DFT results

## AgAlTe1.5S0.5 in I-42d, random alloy
HSE06 hybrid DFT results
calculated energy gap including spin-orbit interaction: 1.97 eV
calculated bandgap bowing coefficient b: 1.57 eV